Simulation summary

At the r²SCAN+D3(BJ)-ATM level, BiCa2O6Sb in R-3, no. 148 shows an average high-frequency dielectric constant of 4.498, an orientationally averaged refractive index in the long-wavelength limit of 2.121 and a linear birefringence (e-ray index minus o-ray index) of -0.104.

According to DFT (PBEsol), Be2Cd2MgTe5 in I-4m2, no. 119 (shear strain of +1.12% between the [001] and [110] directions) has a static ε_r of 10.1.

At the DFT (PBEsol) level, omega-Ta shows an average DOS within approximately ±0.2 eV of the Fermi level of 1.025 states/eV per atom and a mean Fermi speed of 4.671 10⁵ m/s.

According to DFT (r2SCAN), InN3Sc2 in Immm, no. 71 (external pressure of 10 GPa) has a lattice parameter along the a axis of 3.191 Å, a b-axis lattice constant of 4.499 Å, a cell parameter along the c axis of 9.497 Å, a crystal density of 6.010 g/cm3, a ⟨d_NN⟩ of 2.212 Å and a minimum first-shell coordination distance d_min of Sc of 2.193 Å.

At the GAM level, Sn5Se6 in C2/m (remark: doubtful: it relaxed to a cell whose proportions differ from the given one's by over 8%) shows a formation energy per atom of -0.29 eV per atom.

At the DFT (LDA) level, LiTiRhPb in F-43m shows a ν_H of 0.338, a speed of sound (longitudinal, polycrystalline) of 4.587 km/s, an aggregate shear-wave velocity V_S of 2.267 km/s and an elastic Debye temperature θ_D of 305.3 K.

At the DFT (LDA) level, S6ScY3 in Cm, no. 8 (remark: doubtful) shows an electron effective mass m* of 0.60 mₑ.

At the MACE-MPA-0 (machine-learned potential) level, LaMoO4 in C2/c shows a K_0 of 115 GPa.

At the hybrid DFT (HSE06) level, Ni10SnSb in C2/m shows a formation energy per atom of 0.01 eV per atom.

At the DFT (PBEsol) level, CoTi3 in Immm, no. 71 (shear strain of +4.5% between the [100] and [001] directions) (remark: without LO-TO splitting) shows a highest optical phonon frequency at Γ of 313 1/cm.

At the hybrid DFT (HSE06) level, In4AlAs4Sb in R3m (remark: doubtful: it includes the strain energy of another functional's geometry) shows a formation energy per atom of -0.34 eV per atom.

According to DFT (r2SCAN), Al9MoNb2 in Fmmm, no. 69 has an average DOS within approximately ±0.4 eV of the Fermi level of 0.305 states/eV per atom.